Simulation summary

- diamond cubic Si (Fd-3m), Al on Si's site next to S on Si's site, charge 0, spin 1/2, about Cs symmetry, nucleus: S with 2 Si at 2.30 Å and 1 Al at 2.43 Å, part of the defect, 2.76 Å from the atom with the most spin: r²SCAN on HSE06 geometries (remark: the isotropic part lacks core polarization) ³³S Fermi contact hyperfine coupling 170 MHz, anisotropic ³³S hyperfine parameter b (A∥ = a + 2b) 2.27 MHz
- α-quartz SiO2 (P3221), S on O's site, charge +1, spin 1/2, about C1 symmetry, nucleus: S with 2 Si at 2.17 to 2.18 Å, part of the defect and with the most spin: PBEsol on HSE06 geometries (remark: the isotropic part lacks core polarization) ³³S Fermi contact hyperfine coupling 21.3 MHz, anisotropic ³³S hyperfine parameter b (A∥ = a + 2b) 71.8 MHz